Calculated properties

Compound	Space group	Functional	Sn–S nearest-neighbor distance [Å]	Bi–S nearest-neighbor distance [Å]	Na–S nearest-neighbor distance [Å]
NaBiSnS3	P21/m	r2SCAN+rVV10	2.63	2.79	2.89